Simulation summary

Cd2GeSe4 [I-42m] by HSE06 → calculated energy band gap 2.36 eV